First-principles data

compound	space group	case	functional	remark	result
Zr₅AlSn₃	#193	geometry optimized at the r²SCAN level	r2SCAN + Boltzmann transport with a constant mean free path	this method missed its lab check; the bands' parts of the mean Hall coefficient nearly cancel, so unequal scattering could change even its sign; so anisotropic that a polycrystal's value can lie far from the mean	ordinary weak-field Hall coefficient at 295 K (negative if electron-like) (field along a) -1.42 ×10⁻¹⁰ m³/C; ordinary weak-field Hall coefficient at 295 K (negative if electron-like) (field along c) 5.25 ×10⁻¹⁰ m³/C; ordinary weak-field Hall coefficient at 295 K (negative if electron-like) (averaged over directions) 0.804 ×10⁻¹⁰ m³/C
near-interface H interstitial in nitrided SiO₂/4H-SiC on the polar faces	-	1.0 Å into the 4H-SiC from interface 1, the Si face, (0001), of 4H-SiC against nitrided SiO2, bonded to 1 C + 1 Si at charge +1, bonded to 2 Si at charge -1	hybrid DFT (HSE06)	one site in one model; a metastable level; its depth differs with its charge; this method missed its lab check	transition level above valence band of 4H-SiC (0/-1) 1.70 eV; transition level below conduction band of 4H-SiC (0/-1) 1.44 eV; transition level above valence band of amorphous SiO2 (0/-1) 4.25 eV; transition level below conduction band of amorphous SiO2 (0/-1) 3.22 eV